Computed values

## Be$_2$Hg$_4$TeSe$_5$ in Cm
DFT (r2SCAN) results
average distance d$_{avg}$ from Be to the 4 nearest atoms: 2.299 angstrom